Calculated properties

Compound & Space group & Case & Functional & Result \\
\hline
BKTa$_{4}$Te$_{4}$ & Ima2, orthorhombic & - & DFT (r2SCAN) & formation energy -0.68 eV per atom \\
C$_{3}$Mg$_{2}$N$_{7}$Sc$_{2}$Zr$_{6}$ & Pmmm, orthorhombic & - & DFT (r2SCAN) & shear modulus 163 GPa; Young's modulus 391 GPa \\
NiPt$_{3}$W$_{2}$ & Pmmm, orthorhombic & neutral W monovacancy, μ_W at the W-rich limit & DFT (r2SCAN) & formation energy 1.67 eV \\
BaCa$_{2}$O$_{7}$Ru$_{2}$ (100) & Cmc2$_{1}$, orthorhombic & - & DFT (r2SCAN) & work function 2.84 eV \\
F$_{30}$GeHfMg$_{4}$Sn$_{4}$ & P$\bar{1}$, triclinic & - & DFT (r2SCAN) & hole self-trapping energy 1.84 eV; depth of the self-trapped hole's level 3.55 eV \\
NbO$_{3}$Ra (100) & Pm$\bar{3}$m, cubic & - & DFT (r2SCAN) & surface energy 1.19 J/m² \\
ZnUO4 & Imma & (001) surface & DFT (r2SCAN) & surface energy 0.53 J/m² \\
AsLiSr (210) & Pnma, orthorhombic & - & r2SCAN+rVV10 & ionization energy 3.89 eV \\
Bi$_{2}$Cl$_{2}$MoO$_{5}$ & C2/m, monoclinic & - & r2SCAN+rVV10 & volume 16.9 Å³ per atom \\
VWNiPt3 & Pmmn & - & DFT (r2SCAN) & volume 14.2 Å³ per atom \\
ordered Mg$_{0.5}$Zn$_{0.5}$O & P4/nmm, tetragonal & - & DFT (r2SCAN) & bulk modulus 179 GPa \\
AlLiPt$_{2}$ & Fm$\bar{3}$m, cubic & - & r2SCAN+rVV10 & density 13.40 g/cm³; energy above competing phases 18 meV/atom; cohesive energy 5.37 eV/atom; states at Fermi level 0.48 per eV per atom \\